{"compound": "CrCs2P2", "space_group": "#84", "method": "r2SCAN+rVV10", "formation enthalpy [eV per atom]": -0.44}